PBEsol on r²SCAN+rVV10 geometries run on a free-standing (111) film of 5 cation layers cut from cubic P-43m ZrO2, with 2 H2O taken up on each face per 45 Å² cell (remark: the same calculation in r2SCAN+rVV10 missed its lab check; the film left that phase as it relaxed, and what it became depends on the search; the bare film was held to its symmetry) finished: integral adsorption energy per H2O, starting from the uncovered film (negative for exothermic uptake) = -1.297 eV
PBEsol on r²SCAN+rVV10 geometries run on polar o-phase (Pca21) Hf0.5Zr0.5O2 (011) film with 8 layers of metal ions and vacuum on both sides, polar axis c, Hf and Zr in alternate planes, with 2 × (F⁻ added on the positive face and O replaced by F on the negative face) per 37 Å² cell, faces named by its polarization as cut (remark: not checked against measurements; the film left that phase as it relaxed, and what it became depends on the search; rough, as the bare film leaves this phase) finished: ΔE_rxn per surface charge pair for bare slab + HF → modified slab + H2O = -1.526 eV
one-shot HSE06 on r²SCAN+rVV10 orbitals and geometries run on polar o-phase (Pca21) HfO2 (011) film with 8 layers of metal ions and vacuum on both sides, polar axis c, at +3% biaxial strain, with 1 × (OH⁻ added on the positive face and H⁺ added on the negative face) per 39 Å² cell (remark: not checked against measurements; rough, as the bare film leaves this phase) finished: total-energy change per pair of compensating surface charges, relative to the bare film, with H2O consumed (negative if favored) = -0.818 eV